Formula; Space group; Functional; Conduction-band density of states effective mass [mₑ]; Electron effective mass in the lightest direction [mₑ]; Heaviest principal electron mass [mₑ]; CB to CB+1 separation ΔE at the CBM k-point [eV]; DOS effective mass m_d* for holes [mₑ]; m_h* along the lightest direction [mₑ]
tetragonal BaO2; I4/mmm; r²SCAN; 0.66; 0.44; 1.57; 2.29; 6.21; 1.48
CaMnPH; P4/nmm; r²SCAN; 2.23; 1.49; 1.57; 0.00; 1.70; 1.06